Formula & Space group & Case & Method & Remark & E_vac − E_VBM [eV] \\
\hline
ordered GaSe0.5S0.5 & P-3m1, #164 & atomically thin sheet, 3-layer stack & r²SCAN+D3(BJ) & doubtful & 5.96 \\
Bi4Te5S & - & sheet & GGA-PBEsol & doubtful & 5.44 \\
ordered Sn0.5Ge0.5O2 & - & thin film exposing the (100) face, film thickness ca. 10 Å, Miller indices {110} referred to the underlying tetragonal lattice & revTPSS & - & 7.80 \\
Sb2Te3 & R-3m, #166 & atomically thin sheet, 1 ML & PBE+D3 & - & 4.04 \\